DFT results

harmonic transition-state theory on RPBE//rev-vdW-DF2 predicts that the decomposition of surface-bound CH₂CC to surface-bound CHCC and hydrogen adatom on Ru(0001) has a log10 of the forward rate constant in s⁻¹ at 200 °C of 5.5, a log10 of the forward rate constant in s⁻¹ at 300 °C of 6.8, a log10 of the forward rate constant in s⁻¹ at 400 °C of 7.8 and a log10 kb (s⁻¹ per site, unit coverages) at 300 °C of 7.0.
harmonic transition-state theory on RPBE//rev-vdW-DF2 gives the decomposition of surface-bound P2 to 2 surface-bound phosphorus atoms on the Mo(321) facet (remark: no saddle, as the path falls straight to the products) a log10 of the forward rate constant in s⁻¹ at 200 °C of 11.4, a log10 of the forward rate constant in s⁻¹ at 300 °C of 11.6, a log10 of the forward rate constant in s⁻¹ at 400 °C of 11.8 and a log10 kb (s⁻¹ per site, unit coverages) at 300 °C of -0.8.
harmonic transition-state theory on optB88-vdW//rev-vdW-DF2 predicts that chlorine transfer from adsorbed SiClN(CH₃)₂ to the Si-terminated (10-11) surface of hexagonal MoSi₂ to form adsorbed SiN(CH₃)₂ (remark: the same calculation in rev-vdW-DF2 missed its lab check on barriers) has a log10 of the forward rate constant in s⁻¹ at 200 °C of 7.8, a log10 of the forward rate constant in s⁻¹ at 300 °C of 8.8, a log10 of the forward rate constant in s⁻¹ at 400 °C of 9.5 and a log10 kb (s⁻¹ per site, unit coverages) at 300 °C of 5.3.
harmonic transition-state theory on optB88-vdW//rev-vdW-DF2 gives C₂H₆(ads) → 2 CH₃(ads) on NbSi₂(10-12) with Si termination (remark: the same calculation in rev-vdW-DF2 missed its lab check on barriers) a log10 of the forward rate constant in s⁻¹ at 200 °C of -11.9, a log10 of the forward rate constant in s⁻¹ at 300 °C of -7.7, a log10 of the forward rate constant in s⁻¹ at 400 °C of -4.7, a log10 kb (s⁻¹ per site, unit coverages) at 300 °C of -11.1 and a log10 of the probability of reaction per surface impingement from the gas at 300 °C of -19.2.
harmonic transition-state theory on RPBE//rev-vdW-DF2 gives the acac-release step BHOC(CH₃)(CHC(CH₃)(O))* ⟶ acac* + BH* at the Cu(111) surface (acac: acetylacetonate) a log10 of the forward rate constant in s⁻¹ at 200 °C of 2.3, a log10 of the forward rate constant in s⁻¹ at 300 °C of 4.2, a log10 of the forward rate constant in s⁻¹ at 400 °C of 5.5 and a log10 kb (s⁻¹ per site, unit coverages) at 300 °C of 9.7.
harmonic transition-state theory on optB88-vdW//rev-vdW-DF2 gives *CH₂C(O)O + *O → *CHC(O)O + *OH on Ir(211) (remark: the same calculation in rev-vdW-DF2 missed its lab check on barriers) a log10 of the forward reaction rate per site in s⁻¹ at unit coverages and 200 °C of -4.9, a log10 of the forward reaction rate per site in s⁻¹ at unit coverages and 300 °C of -1.8, a log10 of the forward reaction rate per site in s⁻¹ at unit coverages and 400 °C of 0.4 and a log10 kb (s⁻¹ per site, unit coverages) at 300 °C of 0.0.
harmonic transition-state theory on RPBE//rev-vdW-DF2 gives the reaction of adsorbed WBr₅ with adsorbed BH₂ to form adsorbed WBr₄ and BH₂Br on W(110) (remark: only an estimate, as no saddle converged) a log10 of the forward reaction rate per site in s⁻¹ at unit coverages and 200 °C of 10.1, a log10 of the forward reaction rate per site in s⁻¹ at unit coverages and 300 °C of 10.7, a log10 of the forward reaction rate per site in s⁻¹ at unit coverages and 400 °C of 11.1 and a log10 kb (s⁻¹ per site, unit coverages) at 300 °C of 10.1.
harmonic transition-state theory on optB88-vdW//rev-vdW-DF2 gives the reaction Ti(CH3CH(CH2)CH3)(CH3)Cl2* → Ti(CH3C(CH2)CH3)(CH3)Cl2* + H* on Al-terminated γ-TiAl(110) (remark: the same calculation in rev-vdW-DF2 missed its lab check on barriers; further bonds break past the saddle) a log10 of the forward rate constant in s⁻¹ at 200 °C of 4.9, a log10 of the forward rate constant in s⁻¹ at 300 °C of 6.4, a log10 of the forward rate constant in s⁻¹ at 400 °C of 7.4 and a log10 kb (s⁻¹ per site, unit coverages) at 300 °C of 6.9.